DFT results

Ba2CaSeO6 (space group Fm-3m), (100) surface
functional: r2SCAN meta-GGA
surface energy: 0.98 J/m²

RuPt (space group R-3m)
functional: r2SCAN meta-GGA
bulk modulus: 294 GPa

Mg5Zn14ScO21H20F19 (space group P1)
functional: r2SCAN meta-GGA
formation energy: -2.06 eV per atom

Mg2Ca6As2Te5 (space group R-3m), neutral Te-site vacancy, Te-rich
functional: r2SCAN+rVV10
formation energy: 4.55 eV

KSc21Te32 (potassium scandium telluride) (space group P2/m)
functional: r2SCAN+rVV10
bulk modulus: 21 GPa

Ta3Hf2Cd4Mg4La3O24 (space group P1), (100) slab
functional: r2SCAN meta-GGA
surface energy: 1.32 J/m²

BeCu2SiSe2S2 (space group P1)
functional: HSE06 hybrid DFT
net magnetic moment: 0.00 μB per atom

SbAsS3 (space group Pnma)
functional: r2SCAN+rVV10
net magnetic moment: 0.00 μB per atom